DFT results

Task: estimate the DFT-HSE06 result for TiNa2O3 (C2/c, #15).
Answer: theoretical band gap 5.0 eV

Task: estimate the the study of doping limits (r²SCAN+rVV10, against HSE06's band edges) result for GaMgAgTe3 (Cm, #8).
Answer: n-type doping limit below the conduction-band bottom 0.326 eV and p-type doping limit above the valence-band top 0.02 eV

Q: What does the study of adsorption in HSE06+D4 (starting from r²SCAN's structures) give for the (10-10) surface of AlTi4N3 (P63/mmc)?
A: The adsorption energy of H by HSE06+D4 is -0.92 eV, the adsorption energy of N by HSE06+D4 is -2.09 eV and the adsorption energy of H less that of N by HSE06+D4 is 1.17 eV.

Q: What does the study of adsorption in HSE06 (starting from r²SCAN's structures) give for the (0001) surface of Mg2In2S5 (P-3m1)?
A: The adsorption energy of O by HSE06 is 2.90 eV, the adsorption energy of S by HSE06 is 2.12 eV and the adsorption energy of O less that of S by HSE06 is 0.77 eV.

Q: What does DFT-HSE06 give for Mg2GeSiN4 (Pc, #7)?
A: The theoretical band gap is 4.9 eV.

Q: What does r²SCAN+rVV10 give for In2Si2O7 (C2/m)?
A: The electron effective mass is 0.39 electron masses.

Task: estimate the DFT-r2SCAN result for MgGdCsTe3 (Cmcm, #63).
Answer: bulk modulus 19 GPa

Task: estimate the DFT-HSE06 result for Ge2SiO6 (Ibam, #72).
Answer: theoretical least direct gap 5.94 eV

Task: estimate the r²SCAN+rVV10 result for Zn3TeS2 (Cc, #9) (remark: no self-trapped carrier was found).
Answer: hole self-trapping energy 0.00 eV

Q: What does r²SCAN0 give for Ba3SrO4 (R3m)?
A: The volume is 20 Å³ per atom.

Q: What does r²SCAN+rVV10 give for In24VSi11S36 (P1) (remark: the magnetic order is undecided)?
A: The largest atomic moment is 0.94 μB, the magnetisation is 0.01 T and the lead of parallel spins over the best other order is 0.0 meV per magnetic atom.

Task: estimate the DFT-HSE06 result for LiPrTiO4 (P4/nmm) (remark: 4f levels left out).
Answer: theoretical band gap 4.1 eV